Relaxed structures from a DFT study of these cases:
- an O vacancy with added NH near the interface of amorphous HfO2 on amorphous SiO2
- an O vacancy near the interface of amorphous HfO2 on amorphous SiO2

They can include metastable forms and reference structures, such as a clean host or a free molecule. Learned potentials proposed many of the starting structures, and made any amorphous part.

A periodic cell (HHf40NO149Si35, charge +1, net moment 1 μB), relaxed in r2SCAN:
226
Lattice="11 0 0 0 11 0 0 0 24.3671" pbc="T T T"
O 7.007 3.69 0.068
Hf 8.015 7.364 0.127
Si 7.972 2.38 0.176
Hf 3.266 10.758 0.246
O 0.751 8.69 0.514
O 1.159 3.274 0.569
O 7.013 1.264 0.942
Hf 4.31 7.602 0.907
O 9.286 2.815 1.07
Hf 10.584 4.646 1.148
O 6.224 8.021 1.22
O 1.568 0.261 1.291
Hf 10.773 10.324 1.295
O 9.029 8.72 1.395
O 8.695 5.846 1.48
Hf 7.253 10.094 1.486
O 3.95 0.886 1.881
O 3.38 9.27 1.909
O 9.03 0.152 1.981
Hf 2.199 2.113 2.066
O 0.635 5.904 2.295
O 4.183 3.379 2.495
O 3.435 6.707 2.492
Hf 5.65 1.954 2.669
O 5.814 10.785 2.928
O 0.19 1.551 2.967
O 7.366 3.024 2.978
O 0.198 9.132 2.98
Hf 9.238 1.907 3.089
O 9.809 4.152 3.227
Hf 7.881 4.985 3.189
Hf 1.643 7.66 3.235
O 7.534 9.138 3.301
O 1.611 3.55 3.408
Hf 9.334 8.286 3.412
Hf 3.712 10.469 3.518
O 5.953 5.497 3.637
Hf 3.974 5.06 3.654
O 2.547 1.031 3.942
Hf 0.381 5.021 4.329
O 8.329 6.668 4.327
O 8.166 0.609 4.353
O 10.913 7.127 4.426
O 2.74 8.777 4.518
O 5.354 1.678 4.612
O 2.187 6.009 4.622
Hf 6.674 10.108 4.843
Hf 1.103 2.021 4.968
O 9.972 2.354 5.185
O 4.681 10.185 5.243
O 3.885 3.884 5.331
O 9.249 9.102 5.312
O 7.618 4.427 5.446
O 6.148 8.186 5.471
O 0.267 0.198 5.63
O 4.468 6.308 5.59
Hf 6.537 6.224 5.684
O 1.266 3.888 5.828
O 10.165 5.315 6.027
Hf 9.191 0.379 6.065
Hf 9.821 7.325 6.228
Hf 4.139 8.373 6.155
Hf 4.439 2.169 6.298
O 2.413 1.619 6.623
Hf 9.06 3.649 6.562
Hf 2.767 5.172 6.576
O 7.296 10.666 6.701
O 8.04 6.796 7.067
O 0.46 8.125 7.1
O 8.38 1.854 7.171
Hf 0.852 10.168 7.183
O 2.766 9.642 7.401
O 5.922 2.875 7.536
O 4.864 0.561 7.556
O 3.268 6.969 7.581
O 9.845 10.363 7.751
O 3.426 3.707 7.947
O 5.087 8.759 7.941
O 1.234 5.585 7.957
O 0.051 3.065 8.053
O 5.853 5.729 8.063
Hf 6.772 0.974 8.221
Hf 1.861 2.274 8.5
O 8.835 4.275 8.492
O 0.945 0.472 8.705
Hf 1.647 7.496 8.721
Hf 7.817 6.066 8.969
Hf 4.04 10.328 8.964
Hf 5.182 3.997 9.142
Hf 10.87 4.676 9.212
O 9.824 6.56 9.2
Hf 4.86 7.324 9.339
O 3.371 1.349 9.531
O 8.432 1.121 9.642
O 0.418 8.988 9.631
O 6.097 10.474 9.601
O 3.17 8.447 9.715
Hf 10.124 10.807 9.728
O 6.892 7.616 9.776
O 5.958 2.243 10.038
O 3.913 5.614 10.068
O 6.902 4.626 10.177
O 1.458 3.627 10.321
O 1.089 6.326 10.406
Hf 8.034 2.926 10.546
O 9.066 9.287 10.663
O 9.876 3.76 10.891
Hf 10.404 7.679 10.874
Hf 7.051 9.352 10.984
O 10.829 0.965 11.124
O 5.105 8.329 11.284
O 3.912 10.601 11.252
Hf 4.21 1.654 11.388
N 4.097 3.867 11.444
Hf 2.429 5.255 11.637
O 8.874 6.644 11.752
Hf 0.309 2.665 11.868
H 4.872 4.248 11.996
Si 4.166 9.305 12.197
O 7.338 10.872 12.179
O 2.391 1.896 12.335
O 7.876 2.436 12.405
O 0.413 7.571 12.557
O 5.459 1.574 12.886
O 7.218 8.193 12.943
Si 7.03 1.195 13.041
O 1.009 4.428 13.03
O 2.854 8.759 12.952
O 3.393 6.067 13.152
Si 8.335 7.005 13.213
O 5.183 9.733 13.417
Si 1.841 1.462 13.843
O 0.338 2.02 13.771
O 7.657 5.788 14.019
O 1.87 10.887 13.984
Si 0.037 7.51 14.119
Si 6.173 8.69 14.148
O 9.428 7.713 14.182
Si 2.219 9.376 14.328
O 9.638 4.186 14.37
Si 0.233 4.552 14.529
Si 4.3 6.116 14.489
O 5.381 7.34 14.493
O 7.465 0.951 14.576
O 5.011 4.653 14.634
O 0.419 6.126 14.829
O 0.871 8.673 14.844
O 2.817 2.144 14.904
Si 8.343 4.82 15.137
O 7.098 9.409 15.255
O 3.301 9.293 15.513
O 7.199 3.824 15.724
Si 7.714 10.867 15.73
O 0.714 3.842 15.891
O 3.509 6.348 15.892
Si 5.589 3.899 15.97
O 4.987 2.415 16.225
O 9.272 10.895 16.198
Si 3.444 1.967 16.385
O 8.907 5.687 16.379
O 3.186 0.483 16.926
O 0.383 1.371 16.866
Si 3.403 9.901 17.004
O 6.91 0.262 17.067
Si 0.956 2.884 17.17
O 5.053 4.739 17.264
Si 4.287 6.179 17.316
Si 10.061 0.601 17.437
O 2.562 2.888 17.385
O 5.511 7.213 17.515
O 4.877 9.71 17.546
Si 8.97 5.734 17.989
O 2.436 9.085 18
O 9.203 1.741 18.23
Si 6.208 10.319 18.155
O 0.244 3.366 18.545
O 3.22 6.519 18.481
O 10.319 6.479 18.465
O 8.796 4.259 18.597
O 7.773 6.542 18.627
O 7.082 9.021 18.572
O 10.386 10.497 18.578
Si 6.533 7.505 18.731
Si 9.728 3.044 19.048
Si 2.637 7.914 19.111
O 5.931 0.196 19.466
O 1.231 7.617 19.771
Si 10.697 7.196 19.863
Si 9.873 10.153 20.082
O 5.88 7.188 20.175
O 9.852 8.543 20.203
O 3.627 8.456 20.291
O 8.399 10.735 20.404
Si 6.981 0.465 20.653
O 9.626 2.862 20.665
O 7.164 2.054 20.774
O 10.473 6.139 21.082
O 10.887 10.862 21.143
Si 4.679 7.588 21.172
Si 8.304 2.832 21.609
O 3.877 6.297 21.73
O 7.751 4.302 21.978
O 6.295 10.931 22.006
O 5.358 8.473 22.367
Si 0.397 0.323 22.597
O 0.957 1.864 22.585
Si 10.641 6.579 22.636
O 1.015 7.504 22.586
O 5.157 4.231 22.672
O 2.551 4.115 22.79
Si 3.833 5.146 22.886
O 1.705 10.285 22.945
O 8.501 2.041 23.033
Si 6.101 9.743 23.046
Si 6.652 4.624 23.136
O 9.395 7.451 23.123
Si 1.922 2.803 23.512
Si 1.569 8.674 23.514
O 6.76 6.155 23.557
O 10.756 5.35 23.699
O 10.401 0.015 23.805
O 7.485 9.368 23.808
O 3.155 8.625 23.869
O 3.042 1.798 24.132
O 3.899 5.919 24.301
O 5.235 10.299 24.319

A periodic cell (HHf40NO149Si35, charge +2), relaxed in r2SCAN:
226
Lattice="11 0 0 0 11 0 0 0 24.3671" pbc="T T T"
O 6.975 3.671 0.085
Hf 7.98 7.364 0.095
Si 7.954 2.368 0.163
Hf 3.209 10.745 0.256
O 0.699 8.65 0.475
O 1.117 3.281 0.578
O 7.005 1.243 0.943
Hf 4.28 7.595 0.909
O 9.27 2.812 1.052
Hf 10.56 4.672 1.132
O 6.195 8.031 1.233
Hf 10.735 10.269 1.242
O 1.507 0.253 1.317
O 8.667 5.823 1.418
O 8.994 8.703 1.401
Hf 7.243 10.083 1.491
O 3.917 0.863 1.88
O 3.312 9.246 1.939
O 9.047 0.156 1.993
Hf 2.188 2.129 2.052
O 0.595 5.941 2.309
O 4.186 3.349 2.453
O 3.41 6.697 2.503
Hf 5.648 1.932 2.63
O 5.788 10.774 2.923
O 0.216 1.683 2.997
O 7.358 3.005 2.962
O 0.184 9.121 2.968
Hf 9.239 1.926 3.075
Hf 7.832 4.979 3.107
O 9.783 4.179 3.212
Hf 1.647 7.677 3.247
O 7.541 9.177 3.326
O 1.715 3.64 3.398
Hf 9.325 8.292 3.435
Hf 3.688 10.472 3.523
Hf 3.902 5.005 3.617
O 5.899 5.473 3.591
O 2.561 1.062 3.96
O 8.264 6.661 4.246
Hf 0.358 5.052 4.322
O 8.174 0.631 4.363
O 10.897 7.146 4.469
O 5.389 1.66 4.6
O 2.173 6.03 4.644
O 2.724 8.791 4.565
Hf 6.665 10.16 4.845
Hf 1.096 2.07 4.943
O 9.95 2.403 5.197
O 3.89 3.881 5.344
O 4.659 10.21 5.264
O 7.545 4.429 5.415
O 9.234 9.076 5.351
O 6.145 8.236 5.473
O 0.247 0.248 5.559
O 4.468 6.34 5.609
Hf 6.544 6.262 5.587
O 1.256 3.9 5.828
O 10.127 5.324 5.997
Hf 9.193 0.434 6.079
Hf 4.157 8.389 6.167
Hf 4.446 2.143 6.255
Hf 9.84 7.347 6.287
Hf 8.989 3.705 6.522
O 2.406 1.581 6.634
Hf 2.772 5.194 6.571
O 7.31 10.699 6.712
O 8.02 6.759 7.053
O 0.467 8.248 7.095
Hf 0.923 10.274 7.107
O 8.395 1.894 7.207
O 5.92 2.865 7.511
O 2.773 9.561 7.458
O 4.849 0.573 7.583
O 3.366 6.905 7.706
O 9.939 10.438 7.747
O 1.189 5.694 7.851
O 3.415 3.743 7.973
O 5.114 8.782 7.975
O 0.136 3.074 8.139
Hf 6.79 0.985 8.237
O 5.833 5.748 8.176
Hf 1.916 2.279 8.502
O 8.905 4.338 8.465
O 1.061 0.442 8.724
Hf 1.679 7.605 8.655
Hf 7.841 6.083 9.006
Hf 4.07 10.366 9.015
Hf 5.225 3.964 9.109
O 9.858 6.668 9.146
Hf 10.923 4.727 9.189
Hf 4.894 7.358 9.317
O 3.424 1.435 9.584
O 6.119 10.495 9.584
O 8.457 1.087 9.656
O 6.909 7.672 9.737
O 0.451 9.005 9.732
Hf 10.202 10.805 9.736
O 3.199 8.46 9.76
O 5.998 2.251 10.053
O 6.95 4.604 10.167
O 3.918 5.422 10.333
O 1.119 6.389 10.273
O 1.447 3.776 10.452
Hf 8.08 2.909 10.555
O 9.129 9.295 10.71
O 9.881 3.817 10.894
Hf 10.441 7.645 10.859
Hf 7.102 9.391 10.96
O 10.9 1.038 11.071
N 4.144 4.255 11.233
O 5.151 8.414 11.257
O 4.005 10.725 11.293
Hf 4.198 1.78 11.433
O 8.804 6.583 11.557
Hf 2.158 5.453 11.832
Hf 0.296 2.716 11.901
H 4.887 4.573 11.862
Si 4.225 9.378 12.19
O 7.278 10.887 12.194
O 2.413 2.005 12.382
O 7.955 2.416 12.415
O 0.634 7.02 12.508
O 2.858 8.819 12.831
O 5.489 1.705 12.891
O 7.221 8.153 12.881
Si 8.326 6.938 13.048
Si 7.039 1.226 13.059
O 0.987 4.402 13.196
O 3.376 6.132 13.235
O 5.194 9.713 13.47
O 0.324 1.993 13.786
O 9.547 7.669 13.829
Si 1.846 1.499 13.871
O 7.712 5.746 13.926
Si 0.12 7.346 14.032
O 1.946 10.922 13.964
Si 6.228 8.661 14.137
Si 2.227 9.385 14.23
O 9.636 4.154 14.533
Si 4.318 6.133 14.548
O 5.449 7.316 14.53
O 7.456 0.951 14.591
O 0.838 8.662 14.567
Si 0.22 4.51 14.703
O 4.994 4.651 14.659
O 2.795 2.183 14.952
O 0.379 6.101 14.998
Si 8.311 4.862 15.167
O 7.213 9.376 15.191
O 3.231 9.189 15.46
O 7.181 3.857 15.743
Si 7.78 10.841 15.706
O 0.742 3.802 16.035
Si 5.572 3.876 15.985
O 3.542 6.363 15.955
O 9.346 10.899 16.135
O 5.018 2.369 16.202
Si 3.479 1.916 16.397
O 8.762 5.854 16.365
O 3.245 0.402 16.846
O 0.449 1.304 16.918
Si 3.454 9.819 16.93
O 7.012 0.171 17.079
Si 1.021 2.799 17.282
O 5.005 4.664 17.296
Si 10.089 0.56 17.429
Si 4.286 6.122 17.386
O 4.971 9.621 17.355
O 2.628 2.788 17.466
O 5.539 7.109 17.618
Si 8.967 5.759 17.971
O 2.526 9.043 17.988
Si 6.239 10.22 18.109
O 9.231 1.702 18.217
O 8.914 4.223 18.414
O 10.313 6.523 18.423
O 3.209 6.468 18.539
O 7.091 8.931 18.599
O 10.348 10.428 18.558
O 0.315 3.252 18.665
O 7.785 6.433 18.788
Si 6.555 7.421 18.829
Si 9.746 3.009 19.032
Si 2.648 7.891 19.127
O 5.892 0.104 19.406
O 1.212 7.659 19.747
Si 10.686 7.205 19.843
Si 9.834 10.133 20.072
O 9.822 8.527 20.228
O 5.888 7.157 20.273
O 3.629 8.432 20.315
O 8.36 10.719 20.386
Si 6.919 0.413 20.611
O 9.528 2.879 20.638
O 7.081 2.006 20.751
O 10.468 6.125 21.046
O 10.85 10.868 21.116
Si 4.654 7.559 21.222
Si 8.211 2.805 21.581
O 3.829 6.276 21.757
O 7.655 4.271 21.965
O 6.227 10.871 21.961
O 5.308 8.43 22.444
O 0.989 7.503 22.544
Si 0.355 0.315 22.575
O 0.909 1.858 22.587
Si 10.619 6.569 22.601
O 5.094 4.202 22.721
O 2.495 4.107 22.8
Si 3.777 5.129 22.913
O 1.665 10.28 22.938
O 8.44 2.024 23.011
O 9.361 7.426 23.095
Si 6.049 9.734 23.056
Si 6.596 4.602 23.153
Si 1.866 2.797 23.517
Si 1.536 8.661 23.486
O 6.713 6.134 23.575
O 10.752 5.355 23.679
O 7.447 9.377 23.812
O 10.351 10.996 23.775
O 3.11 8.624 23.885
O 2.979 1.794 24.161
O 3.845 5.91 24.326
O 5.182 10.31 24.32

A periodic cell (HHf40NO149Si35, charge +4), relaxed in r2SCAN:
226
Lattice="11 0 0 0 11 0 0 0 24.3671" pbc="T T T"
Hf 8.029 7.304 0.056
Si 8.02 2.262 0.19
O 7.018 3.57 0.211
Hf 3.204 10.649 0.234
O 0.718 8.547 0.43
O 1.178 3.226 0.542
Hf 4.336 7.505 0.838
O 7.055 1.107 0.916
O 9.351 2.713 1.047
Hf 10.612 4.633 1.077
O 8.746 5.671 1.233
Hf 10.757 10.149 1.205
O 6.246 8.003 1.258
O 1.516 0.169 1.363
O 9.02 8.588 1.431
Hf 7.281 9.956 1.494
O 3.891 0.757 1.886
O 3.3 9.116 1.933
O 9.122 0.087 2.01
Hf 2.21 2.084 1.997
O 4.201 3.218 2.341
O 0.552 5.943 2.327
O 3.426 6.569 2.413
Hf 5.685 1.81 2.466
Hf 7.795 4.845 2.85
O 7.409 2.854 2.887
O 5.77 10.621 2.86
O 0.307 1.665 3.037
O 0.246 9.022 2.958
Hf 9.3 1.846 3.062
O 9.776 4.122 3.183
Hf 1.75 7.612 3.186
O 1.788 3.643 3.34
O 5.858 5.386 3.369
O 7.663 9.23 3.389
Hf 3.85 4.836 3.513
Hf 9.4 8.255 3.509
Hf 3.709 10.372 3.502
O 8.226 6.584 3.91
O 2.777 1.11 4.145
Hf 0.3 5.051 4.295
O 8.287 0.594 4.426
O 5.624 1.525 4.447
O 2.854 8.695 4.531
O 2.203 5.965 4.569
O 10.938 7.106 4.604
Hf 6.685 10.242 4.806
Hf 1.107 2.075 4.923
O 9.934 2.385 5.233
O 7.41 4.402 5.199
Hf 6.585 6.317 5.226
O 3.822 3.712 5.284
O 6.11 8.299 5.346
O 4.63 10.341 5.331
O 0.26 0.208 5.515
O 9.247 8.927 5.486
O 4.555 6.251 5.626
O 1.191 3.895 5.808
Hf 4.316 1.766 5.877
O 10.005 5.243 5.958
Hf 9.264 0.452 6.167
Hf 4.219 8.319 6.207
Hf 8.796 3.703 6.329
Hf 9.951 7.31 6.439
Hf 2.761 5.199 6.46
O 2.248 1.492 6.688
O 7.388 10.65 6.715
O 7.9 6.628 6.9
O 5.738 2.721 7.131
O 0.384 8.545 7.196
Hf 1.16 10.542 7.151
O 8.384 1.926 7.282
O 2.773 9.395 7.353
O 4.665 0.59 7.624
O 0.997 5.919 7.591
O 3.324 6.838 7.706
O 3.287 3.868 7.937
O 5.062 8.704 8.043
O 10.36 10.968 7.965
Hf 6.702 0.896 8.171
O 8.916 4.272 8.378
O 0.413 3.052 8.531
O 5.737 5.574 8.513
Hf 2.183 2.274 8.634
Hf 1.636 7.7 8.572
Hf 5.17 3.669 8.734
Hf 7.714 6.135 8.885
O 1.997 0.298 8.98
Hf 10.862 4.885 8.999
O 9.696 6.788 8.973
Hf 3.973 10.233 8.993
O 6.623 2.521 9.54
Hf 4.734 7.228 9.526
O 8.414 0.746 9.565
O 6.006 10.565 9.591
O 3.993 2.222 9.768
O 6.85 7.635 9.803
O 3.083 8.486 9.766
O 0.407 9.067 9.856
Hf 8.557 2.791 10.025
Hf 10.181 10.832 9.955
O 0.937 6.356 10.164
O 7.484 4.694 10.45
O 2.037 3.739 10.598
O 3.689 5.921 10.679
O 10.123 4.097 10.782
Hf 10.345 7.634 10.805
O 9.057 9.295 10.752
Hf 7.025 9.458 10.931
O 10.484 1.509 11.002
O 5.066 8.553 11.246
O 3.847 10.819 11.238
H 7.786 5.14 11.257
N 2.905 3.783 11.507
Hf 4.074 1.805 11.703
O 8.783 6.676 11.724
Hf 2.136 5.774 11.95
O 7.281 0.017 12.1
O 8.283 2.489 12.177
Si 4.114 9.495 12.172
O 2.295 1.859 12.499
Hf 10.307 2.904 12.492
O 0.487 7.167 12.515
O 5.719 2.053 12.71
Si 7.201 1.41 12.888
O 7.115 8.28 12.901
O 2.788 8.896 12.858
O 0.752 4.361 13.224
Si 8.245 7.109 13.169
O 5.104 9.907 13.416
O 3.159 6.285 13.511
O 0.099 1.825 13.909
Si 1.663 1.484 13.958
O 7.643 5.874 14.009
O 9.433 7.845 13.981
Si 10.998 7.465 14.067
Si 6.119 8.854 14.137
O 1.859 10.928 14.104
Si 2.189 9.402 14.308
O 7.628 1.161 14.428
O 9.531 4.147 14.4
O 5.335 7.522 14.569
Si 0.127 4.612 14.745
O 4.948 4.834 14.737
Si 4.243 6.301 14.702
O 0.806 8.688 14.653
O 2.586 2.258 15.006
O 0.243 6.186 14.994
O 7.146 9.619 15.105
Si 8.22 4.877 15.164
O 3.203 9.221 15.521
Si 7.79 0.054 15.611
O 7.099 3.861 15.704
Si 5.495 3.97 16.015
O 9.333 0.01 16.106
O 0.548 3.878 16.086
O 3.517 6.473 16.133
O 4.874 2.482 16.152
Si 3.354 2 16.42
O 8.823 5.728 16.38
O 3.178 0.477 16.878
O 6.984 0.425 16.953
O 0.41 1.38 16.962
Si 3.48 9.901 16.967
O 5.042 9.783 17.21
Si 0.929 2.888 17.332
Si 10.051 0.617 17.444
O 5.047 4.744 17.375
O 2.538 2.908 17.485
Si 4.321 6.199 17.518
O 5.541 7.24 17.644
Si 8.962 5.754 18.003
Si 6.295 10.392 17.981
O 2.692 9.108 18.115
O 9.181 1.746 18.235
O 10.349 6.473 18.395
O 7.184 9.098 18.407
O 10.304 10.453 18.536
O 8.787 4.266 18.567
O 0.225 3.337 18.709
O 3.292 6.51 18.716
O 7.818 6.588 18.71
Si 6.625 7.619 18.772
Si 9.671 3.038 19.09
Si 2.693 7.942 19.245
O 5.932 0.18 19.332
O 1.195 7.734 19.706
Si 10.697 7.2 19.801
Si 9.815 10.108 20.05
O 5.989 7.457 20.249
O 9.784 8.496 20.17
O 8.36 10.716 20.405
O 3.584 8.416 20.529
Si 6.902 0.378 20.605
O 9.498 2.831 20.689
O 7.031 1.963 20.853
O 10.503 6.093 20.988
O 10.86 10.794 21.102
Si 4.735 7.531 21.258
Si 8.195 2.749 21.638
O 4.06 6.114 21.666
O 6.169 10.703 21.877
O 7.681 4.214 22.09
Si 10.673 6.495 22.547
O 1.034 7.439 22.484
Si 0.369 0.248 22.552
O 0.928 1.787 22.564
O 5.352 8.271 22.593
O 2.549 4.011 22.726
O 5.129 4.046 22.848
Si 3.837 5.027 22.861
O 1.683 10.217 22.931
O 8.461 1.934 23.039
O 9.397 7.327 23.06
Si 6.067 9.656 23.064
Si 6.61 4.505 23.274
Si 1.564 8.585 23.444
Si 1.907 2.724 23.466
O 10.854 5.287 23.625
O 6.674 6.036 23.717
O 7.487 9.333 23.805
O 10.38 10.927 23.768
O 3.13 8.565 23.869
O 2.987 1.703 24.154
O 3.808 5.865 24.242
O 5.186 10.26 24.308

A periodic cell (HHf40NO149Si35, charge +2), relaxed in r2SCAN:
226
Lattice="11 0 0 0 11 0 0 0 24.3671" pbc="T T T"
Si 7.917 2.346 0.224
O 6.898 3.624 0.177
Hf 7.959 7.333 0.17
Hf 3.157 10.706 0.252
O 0.676 8.606 0.509
O 1.083 3.266 0.575
Hf 4.29 7.593 0.856
O 6.967 1.197 0.963
O 9.246 2.795 1.081
Hf 10.508 4.663 1.165
O 1.46 0.218 1.346
O 6.199 8.069 1.314
Hf 10.69 10.223 1.267
O 8.647 5.765 1.422
O 8.962 8.667 1.495
Hf 7.232 10.045 1.534
O 3.893 0.804 1.858
O 3.275 9.217 1.929
O 9.036 0.168 2.029
Hf 2.17 2.107 2.021
O 4.091 3.241 2.309
O 0.525 5.978 2.338
O 3.349 6.69 2.388
Hf 5.639 1.922 2.565
O 5.787 10.776 2.924
O 0.224 1.699 3.047
O 7.367 2.947 2.995
O 0.164 9.109 3.005
Hf 9.247 1.93 3.112
Hf 7.707 4.986 3.119
O 5.775 5.326 3.118
Hf 1.675 7.697 3.195
O 1.717 3.671 3.346
O 9.773 4.154 3.252
Hf 3.848 4.938 3.402
O 7.605 9.295 3.443
Hf 3.688 10.463 3.512
Hf 9.327 8.317 3.596
O 2.623 1.108 3.993
O 8.165 6.692 4.221
Hf 0.342 5.079 4.303
O 8.296 0.666 4.503
O 2.792 8.773 4.52
O 5.481 1.643 4.568
O 2.228 6.048 4.558
O 10.959 7.161 4.586
Hf 1.115 2.122 4.928
Hf 6.675 10.302 4.885
O 3.898 3.908 5.176
O 9.939 2.41 5.313
O 4.658 10.264 5.274
O 7.407 4.523 5.355
O 0.319 0.254 5.543
O 9.358 9.082 5.536
O 4.656 6.364 5.591
O 6.259 8.359 5.55
O 1.271 3.947 5.805
O 10.039 5.274 5.944
Hf 6.727 6.426 5.878
Hf 4.44 2.204 6.136
Hf 4.238 8.383 6.128
Hf 9.348 0.416 6.2
Hf 8.877 3.769 6.418
Hf 2.848 5.282 6.421
Hf 10.136 7.374 6.468
O 2.354 1.587 6.648
O 7.415 10.804 6.755
O 8.261 6.894 7.182
O 0.48 8.645 7.238
Hf 1.316 10.696 7.166
O 5.956 2.877 7.323
O 2.839 9.457 7.381
O 8.664 1.95 7.546
O 1.056 5.971 7.546
O 4.701 0.716 7.631
O 3.404 6.923 7.605
O 3.551 3.833 7.759
O 5.144 8.825 7.944
O 10.504 10.974 8.011
O 6.134 5.778 8.073
Hf 6.7 1 8.225
O 0.433 3.015 8.422
O 9.043 4.371 8.409
Hf 1.762 7.744 8.534
Hf 2.342 2.44 8.701
O 2.133 0.435 8.998
Hf 5.405 3.969 9.046
Hf 4.034 10.316 9.015
Hf 0.141 4.839 9.161
Hf 8.017 6.222 9.193
O 10.014 6.743 9.163
Hf 5.018 7.384 9.347
O 6.002 10.668 9.545
O 8.422 0.307 9.574
Hf 8.98 2.516 9.589
O 6.983 2.597 9.6
O 7.054 7.865 9.658
O 4.165 2.411 9.84
O 3.269 8.438 9.753
O 4.192 5.622 10.04
O 0.623 9.011 9.971
Hf 10.343 10.665 9.978
O 1.269 6.384 10.082
O 1.897 3.743 10.355
O 6.775 4.989 10.375
O 10.005 3.988 10.705
O 10.412 1.466 10.831
Hf 7.269 9.681 10.778
O 9.292 9.204 10.908
Hf 10.615 7.563 10.972
O 4.003 10.878 11.146
H 7.098 4.555 11.175
O 5.253 8.634 11.154
O 8.774 6.515 11.388
Hf 2.713 5.691 11.469
N 2.738 3.731 11.633
Hf 3.853 1.919 11.803
O 7.266 0.051 12.149
Si 4.277 9.57 12.093
O 8.182 2.504 12.354
O 0.863 6.649 12.421
O 2.195 1.139 12.523
Hf 10.166 2.781 12.486
O 5.572 2.031 12.745
O 7.347 8.26 12.773
O 2.888 9.102 12.791
Si 8.4 7.011 12.887
Si 7.08 1.439 12.952
O 3.601 6.428 13.059
O 9.844 7.698 13.327
O 0.512 3.947 13.443
O 5.254 9.831 13.384
O 10.838 1.395 13.683
Si 1.397 1.074 13.915
O 7.888 5.873 13.903
Si 0.277 7.06 13.885
Si 6.324 8.783 14
Si 2.278 9.26 14.301
Si 4.411 6.324 14.434
O 7.401 1.124 14.52
O 4.904 4.776 14.502
O 5.616 7.423 14.476
O 1.408 10.576 14.482
O 1.227 8.093 14.592
O 9.337 3.887 14.661
O 2.262 2.005 14.94
Si 10.921 4.34 14.877
O 10.978 5.946 14.973
O 7.278 9.512 15.065
Si 8.14 4.873 15.193
O 3.404 9.243 15.447
Si 7.674 10.998 15.643
O 6.939 3.925 15.68
Si 5.323 3.927 15.828
O 3.594 6.546 15.822
O 4.683 2.446 15.853
O 9.193 0.046 16.2
Si 3.209 1.907 16.256
O 0.387 3.788 16.288
O 8.636 5.779 16.428
O 3.24 0.426 16.844
O 6.75 0.228 16.945
Si 3.409 9.844 16.953
O 0.353 1.259 17.073
O 4.763 4.662 17.164
Si 4.257 6.204 17.274
Si 0.891 2.76 17.431
O 2.5 2.803 17.408
Si 9.963 0.557 17.533
O 5.616 7.037 17.518
O 4.838 9.565 17.59
O 2.376 9.094 17.945
Si 8.907 5.722 18.029
Si 6.187 10.248 18.089
O 9.14 1.679 18.385
O 10.273 6.476 18.431
O 3.203 6.585 18.43
O 8.87 4.199 18.513
O 7.117 8.968 18.467
O 10.196 10.354 18.584
Si 6.552 7.468 18.759
O 0.271 3.175 18.863
O 7.771 6.461 18.857
Si 2.575 7.947 19.087
Si 9.685 2.993 19.175
O 5.936 0.13 19.406
O 1.166 7.615 19.725
Si 10.645 7.158 19.855
Si 9.767 10.073 20.125
O 5.813 7.294 20.179
O 3.521 8.456 20.322
O 9.78 8.469 20.277
O 8.312 10.658 20.506
Si 6.891 0.399 20.666
O 7.042 1.993 20.828
O 9.473 2.902 20.775
O 10.432 6.077 21.061
O 10.814 10.828 21.127
Si 4.59 7.579 21.18
Si 8.142 2.806 21.68
O 3.829 6.237 21.685
O 6.143 10.841 21.981
O 7.596 4.27 22.087
O 5.267 8.382 22.447
Si 0.301 0.282 22.592
O 0.848 1.827 22.598
Si 10.564 6.527 22.617
O 0.919 7.485 22.552
O 2.449 4.079 22.771
O 5.042 4.181 22.773
Si 3.723 5.12 22.875
O 1.609 10.249 22.959
O 8.383 1.993 23.079
O 9.293 7.365 23.123
Si 6.014 9.688 23.07
Si 6.52 4.588 23.265
Si 1.814 2.779 23.509
Si 1.486 8.626 23.5
O 10.721 5.323 23.7
O 6.615 6.115 23.721
O 7.416 9.348 23.832
O 10.302 10.946 23.794
O 3.065 8.599 23.87
O 2.918 1.761 24.158
O 3.762 5.931 24.268
O 5.124 10.235 24.33
